First-principles data

With r²SCAN with HSE06 band edges, we obtain for N vacancy in BN (space group F-43m) (in the growth that favours it most) (remark: further charges may be stable) a defect formation energy at mid-gap of 3.65 eV.

Calculations on a vacant oxygen site in double perovskite O6SbScSr2 (space group #14) (4e site at (0.31, 0.23, 0.03), most favorable growth conditions for the defect) with r²SCAN with HSE06 band edges (remark: further charges may be stable) yield a defect formation energy at mid-gap of 1.44 eV.